Simulation summary

According to PBEsol with ACBN0's U's, Al₂MgO₄ spinel has an average ACBN0 Hubbard U on the p orbitals of the most electronegative anion of 9.8 eV.